DFT results

Compound  Symmetry  Method  Remark  Calculated bandgap [eV]
MnS  Fm-3m, No. 225  HSE03  not the ground state  0.00